At the PBEsol on r2SCAN geometries level, one impact of a neutral 50 eV Ar atom on clean (100)-oriented copper surface (impacting along the normal, in-plane distances 0.95 Å and 1.75 Å from two uppermost Cu atoms, at 0 K, when the force on the projectile peaks) (remark: not checked against measurements; one trajectory, not a mean) shows an E_pot relative to the resting slab plus the isolated projectile of 18.97 eV.
At the HSE06 level, interstitial oxygen near the interface between SiO2 and Si(111) (0.6 Å on the Si side of interface 1, coordinated by 2 Si at charge 0 and by 2 Si at charge -2) (remark: one site in one model; one charge is only metastable; its rebonding leaves an atom further out short of a bond; this method missed its lab check) shows a 0/-1 CTL with respect to the VBM of Si of 3.62 eV, a (0/-1) charge transition level below the CBM of Si of -2.49 eV, a (0/-1) charge transition level above the VBM of amorphous SiO2 of 7.12 eV and a CTL (0/-1) depth below the a-SiO2 CBM of 0.36 eV.